{"compound": "GeTi3", "space_group": "No. 221", "method": "PET-OMAD-S (machine-learned potential)", "remark": "without LO-TO splitting", "highest optical phonon frequency at Γ [cm-1]": 253}